Task: estimate the DD-PBE0 on HSE06 geometries result for an Ag substitutional on Hf (AgHf) in monoclinic HfO2 (charge -2, spin 1/2, about C1 symmetry, nucleus: O with 3 Hf at 2.08 to 2.20 Å and 1 Ag at 2.13 Å, 2.13 Å from the atom with the most spin).
Answer: ¹⁷O hyperfine coupling (Axx + Ayy + Azz)/3 -37.5 MHz, ¹⁷O anisotropic hfi parameter (A∥ − a)/2 -12.9 MHz, ¹⁷O nuclear quadrupole coupling e²Qq/h -1.34 MHz and integrated spin magnetization in the atom's Voronoi volume 0.073 electrons

Q: What does PBEsol on HSE06 geometries give for a Si–Zn defect pair (SiAl–ZnAl) in sapphire (Al2O3) (charge +1, spin 1/2, about C1 symmetry, nucleus: O with 3 Al at 1.87 to 1.95 Å and 1 Zn at 1.92 Å, 3.91 Å from the atom with the most spin)?
A: The ¹⁷O hyperfine coupling (Axx + Ayy + Azz)/3 is -14.7 MHz, the ¹⁷O anisotropic hfi parameter (A∥ − a)/2 is -24.7 MHz, the ¹⁷O nuclear quadrupole coupling e²Qq/h is -3.84 MHz and the integrated spin magnetization in the atom's Voronoi volume is 0.151 electrons.

Q: What does DD-PBE0 on HSE06 geometries give for a Fe substitutional on Zr (FeZr) in m-ZrO2 (charge -2, spin 2, about C1 symmetry, nucleus: O with 3 Zr at 2.11 to 2.21 Å and 1 Fe at 2.24 Å, 2.24 Å from the atom with the most spin, mean of 2 alike)?
A: The ¹⁷O hyperfine coupling (Axx + Ayy + Azz)/3 is -7.12 MHz, the ¹⁷O anisotropic hfi parameter (A∥ − a)/2 is -1.31 MHz, the ¹⁷O nuclear quadrupole coupling e²Qq/h is -0.70 MHz and the integrated spin magnetization in the atom's Voronoi volume is 0.027 electrons.